Calculated properties

Formula	Symmetry	Case	Method	Remark	Result
NbB₂	P6/mmm	Mo diffusing by the vacancy mechanism, on the Nb sublattice, in a pair with one Nb vacancy	PBEsol on r2SCAN geometries	the same calculation in r2SCAN missed its lab check	activation energy of diffusion at a fixed vacancy concentration 5.85 eV
Mo₃Si(110) surface reaction MoOCl₃* → MoOCl₂* + Cl* (Si-terminated slab, 17.7 at./nm² of preadsorbed Si)	-	1.35 nm² of surface per periodic cell	harmonic transition-state theory on r2SCAN+rVV10//rev-vdW-DF2	the same calculation in rev-vdW-DF2 missed its lab check on clean surfaces' barriers; the surface itself rearranges; the layer rearranges into a higher form than its reference, and a lower one may exist; the search may have missed a lower arrangement of the layer; only an estimate, as no saddle converged	300 °C reverse rate constant per site at unit coverages, log10(k/s⁻¹) 5.7; log10 of the reaction probability per gas-surface collision at 300 °C 0.0
gas-phase dissociative electron attachment e⁻ + SnCl2(OEt) → SnCl(OEt)⁻ + Cl	-	-	CCSD(T)//ωB97X-D3(BJ)	not checked against measurements	0 K thermochemical limit for the reaction 0.67 eV
bare (111)-oriented Al	-	band of the antisymmetric C-H stretch of CH3 bonded to Si (4 modes per cell) at the reacting site after the step SiMe3* → SiMe2* + Me* (earlier: SiMe3(NMe2) dissociates at its bond to NMe2), cell covering 1.1 square nanometres	r2SCAN+rVV10	not checked against measurements; the product may have lower forms	IR intensity per cell with the field normal to the surface 5.4 km/mol
exchange reaction SiBr₄(g) + SiH₂Cl₂(g) → SiHBr₃(g) + SiHBrCl₂(g)	-	-	ωB97M-V//ωB97X-D3(BJ)	not checked against measurements	H(products) − H(reactants) at 298 K -7.7 kJ/mol; reaction Gibbs energy ΔrG at 100 °C and 1 bar -15.9 kJ/mol; reaction Gibbs energy ΔrG at 200 °C and 1 bar -18.4 kJ/mol; reaction Gibbs energy ΔrG at 300 °C and 1 bar -21.0 kJ/mol; reaction Gibbs energy ΔrG at 400 °C and 1 bar -23.6 kJ/mol
adsorbate-free W (110) facet	-	C atom (bonded to H and 2 C, and to W of the surface; C-C 1.44 to 1.47 Å, C-surface W 2.19 Å; one of 2 alike) of intact adsorbed benzaldehyde, adsorbate coverage of 0.88 per nm²	PBEsol ΔSCF on r2SCAN+rVV10 geometries	not checked against measurements	core-level C 1s binding-energy shift (relative to C bonded to H and 2 C in gaseous benzaldehyde, C-C 1.39 Å, after adding the adsorbate-free surface's work function) -1.88 eV
bare AlN(101̄0) surface	-	band of the symmetric N-C stretch of CH3 bonded to N (the higher in wavenumber of 2 such; 3 modes per cell) at the reacting site after the step Hf(NMe2)4 → Hf(NMe2)3* + NMe2*, cell covering 0.9 square nanometres	HSE06-D3(BJ)	the product may have lower forms	avg. bond length (stretching bonds) 1.449 Å
amorphous In-Ga-Zn-O (In:Ga:Zn = 2:1:1)	-	O atom (bonded to 4 In; 2.38 Å from the defect) at an O vacancy holding one H (charge +1; as H on metal; the missing O was bonded to 3 In; nearest metals In at 1.9 Å, In at 2.1 Å, In at 2.3 Å, In at 3.1 Å and Ga at 3.3 Å)	LAK on r2SCAN geometries	such values missed their lab check; a learned potential made the glass	¹⁷O quadrupole coupling C_Q (eQV_zz/h) -1.45 MHz
monoclinic (P21/c) HfO2 with Sc on 12.5% of the cation sites and compensating vacancies on 3.12% of the O sites	-	clamped to the polar phase's (001) plane at 0% biaxial strain, in its own lowest orientation, one quasi-random Hf28Sc4O62 cell	r2SCAN+rVV10	-	density 9.408 g/cm³; effective polar-mode frequency 351 cm-1
InGaZnO₄ (space group R3m) with 4% Zr substitution on the Zn sublattice (4.9×10²⁰ cm⁻³)	-	host crystal with unmixed Ga and Zn layers at its undoped r2SCAN lattice constants, regularly spaced neutral dopants, without spin-orbit effects	r2SCAN	not checked against measurements	electron Fermi energy referenced to the conduction band edge 1.117 eV
aqueous cleavage of the Si-O bond of Si(NH2)(OH)2-OSiH3 (a cluster model of silicon oxynitride) by HO2⁻ (keeping its O-O bond)	-	microsolvated by 3 extra waters, 1 mol/L etchant, associative route	r2SCAN-D4/SMD//B3LYP-D4	this method missed its lab check	Gibbs energy change ΔG for forming the prereaction complex from the separated reactants at 25 °C -14.7 kJ/mol; first transition-state free energy with respect to infinitely separated reactants (silicon–oxygen bond formation and hydrogen transfer, 25 °C) 29.7 kJ/mol; ΔG for forming the first intermediate, an adduct, from the separate reactants at 25 °C 4.4 kJ/mol; Gibbs free energy of the second transition state (H transfer) relative to the separated reactants at 25 °C 9.5 kJ/mol; Gibbs free energy change from the separated reactants to the second intermediate, an adduct, at 25 °C -11.6 kJ/mol; TS3 free energy referenced to the free reactants (Si-O bond making, 25 °C) 23.7 kJ/mol
amorphous In-Ga-Zn-O (In:Ga:Zn = 3:1:2)	-	O atom (bonded to 3 In and 1 Zn; 3.66 Å from the defect) at interstitial H (charge +1; as a hydroxyl; nearest metals In at 2.5 Å, Ga at 2.5 Å, In at 2.6 Å, In at 2.7 Å and Zn at 2.8 Å)	r2SCAN	not checked against measurements; a learned potential made the glass; without the cell's charged background, about 0.2 eV higher per unit of positive charge; with the core hole its sign may differ	initial-state O 1s core-level shift (CLS) from the mean O binding energy in the defect-free film -0.25 eV; ΔEB(O 1s, initial state) with respect to the same site in the defect-free cell 0.04 eV
monoclinic HfO₂	-	H–Ta complex (Hᵢ–Ta_Hf), total magnetic moment 1 μB for q = +1 and 0 μB for q = 0, metastable configuration at q = +1	HISS	one charge is never the lowest (negative U); a lower electronic state was found; one vibration describes it poorly; the host also self-traps holes; such barriers missed their lab check, and real ones can be far lower	classical barrier to hole trapping by the defect in charge state 0, from configuration-coordinate curves 0.49 eV; hole capture barrier from Marcus theory (initial charge state 0) 0.04 eV
diamond-cubic Ge	-	interstitial Fe (Feᵢ), charge state 0, 2 unpaired spins	r2SCAN + T-matrix and Boltzmann transport	this method missed its lab check; leaves out scattering by the defect's spin or reorientation; sensitive to a small gap between the defect's levels	κph (T = 300 K, n_def = 1 × 10¹⁷ cm⁻³) 60.3 W/mK; lattice thermal conductivity κL (300 K, 1e18 defects/cm³) 60.0 W/mK; κph (T = 300 K, n_def = 1 × 10¹⁹ cm⁻³) 56.9 W/mK; 300 K lattice thermal conductivity at a defect density of 1E20 cm-3 42.4 W/mK; lattice part of the thermal conductivity at 300 K with 1 × 10²¹ defects per cm³ 21.0 W/mK
4H-SiC	P63mc	As on Si's site next to Cl on C's site, 4H polytype, charge +1, spin 1/2, on the hexagonal site of C and the hexagonal site of Si, about Cs symmetry, nucleus: C with 4 Si at 1.83 to 1.90 Å, 1.83 Å from the atom with the most spin	PBEsol on HSE06 geometries	-	¹³C isotropic hyperfine parameter a_iso 25.2 MHz; dipolar part of the ¹³C hyperfine interaction, (A∥ − A_iso)/2 1.18 MHz; spin density integrated over the atom's Voronoi cell 0.026 electrons
the reaction HfHCpCl2* → HfCpCl2* + H* on Hf/N-terminated HfN(100)	-	-	r2SCAN+rVV10//rev-vdW-DF2	this method puts whole depositions too far uphill	reaction energy at infinite separation of the adsorbed species 0.72 eV
(110)-oriented MgF₂ surface	-	top Mg atom (originally bonded to 5 F) carrying 2 OiPr (the surface has 2 F fewer), simulation cell with a 1.58 nm² cross-section parallel to the surface	r2SCAN+rVV10	a state may be metastable	Bader atomic charge of Mg 1.78 e; total ligand charge by Bader partitioning -1.68 e; outward relaxation of the Mg atom 0.09 Å; shortest Mg–surface bond length 1.94 Å; residual coordination number of the Mg atom to the surface 3
reconstructed amorphous Al₂O₃ with F	-	one impact of a neutral 50 eV Ar atom, normal incidence (polar angle 0°), impact parameter 0.1 Å to the highest atom (F), 0.07 Å to F 1.3 Å above the top and 0.98 Å to Al at the top, slab temperature 0 K	r2SCAN molecular dynamics	one trajectory, not a mean; a learned potential made the glass	max. recoil KE of any F slab atom 33.71 eV
amorphous oxide of In and Ga in the atomic ratio 3:1	-	O atom (bonded to 1 In and 2 Ga; 3.74 Å from the defect) at interstitial H (charge +1; as a hydroxyl; nearest metals Ga at 2.2 Å, In at 2.6 Å, In at 3.0 Å, Ga at 3.1 Å and In at 3.2 Å)	r2SCAN	such values missed their lab check; a learned potential made the glass	¹⁷O quadrupole coupling C_Q (eQV_zz/h) 4.70 MHz; quadrupolar asymmetry parameter ηQ 0.82
Pt(111) (clean surface)	-	ordered monolayer of the phosphonic acid C12H11O3P (R-PO(OH)2 → RPO3H* + ½ H2, R = biphenyl-4-yl), packing density 3.75 molecules/nm², 1 per supercell	rev-vdW-DF2	this kind of calculation missed its lab check; such tilts were far too large	tilt angle of the tails relative to the surface normal 32 °
reaction RhCp(CO)* → Rh(CO)* + (Cp)* on Rh(111)	-	-	harmonic transition-state theory on rev-vdW-DF2	this method missed its lab check on barriers; an adsorbate's ring lies on the surface, and has nearly left its metal; DFT didn't follow the whole path	log10(kf/s⁻¹) at 200 °C 5.7; log10(kf/s⁻¹) at 300 °C 7.0; log10(kf/s⁻¹) at 400 °C 8.0
amorphous oxide of Ga and Zn in the atomic ratio 1:5	-	O atom (of a hydroxyl; neighbours Zn at 2.01 Å (which has 4 O), Zn at 2.09 Å (4 O), Zn at 2.18 Å (4 O); H at 0.969 Å; 0.97 Å from the defect) at interstitial H (charge +1; as a hydroxyl; nearest metals Zn at 2.6 Å, Zn at 2.7 Å, Zn at 2.8 Å, Zn at 3.0 Å and Zn at 3.0 Å), spectrum broadened by 1 eV, photon energies calibrated using the experimental ZnO peak	r2SCAN with half a core hole	not checked against measurements; a learned potential made the glass; includes a lasting rearrangement of the glass	O K-edge XANES peak height (absolute cross section, peak 1 of 2) 1.44 Mb; σ_abs at O K-edge peak 2 of 2 0.53 Mb
MoOF₄* → MoOF₃* + F* on Mo(110) already carrying 10.7 × 10¹⁴ H adatoms/cm²	-	1.12 nm² of surface per periodic cell	optB88-vdW//rev-vdW-DF2	the same calculation in rev-vdW-DF2 missed its lab check on clean surfaces' barriers; the saddle is mainly another motion than the bond's breaking	Ea from the adsorbed reactant 0.38 eV; apparent activation energy relative to the gas-phase reactant -2.63 eV; coverage-induced shift of the transition-state energy from its clean-surface value, both relative to the gas phase 0.90 eV
O interstitial in amorphous InGaZnO₄ (cooling rate 270 K/ps)	-	-	DD-PBE0	a learned potential made the glass; not checked against measurements; it may sooner change its charge at most sites; a lower hop is often missed	standard deviation over sites of the lowest single-hop barrier (charge 0, the O-O bond passes to another pair of O) 0.23 eV